DFT results

LDA (CP2K, on a learned potential's structure) run on Σ19(331) boundary in copper with oxygen occupying interstitial position 1 finished: specific resistance = 0.763 fΩ m²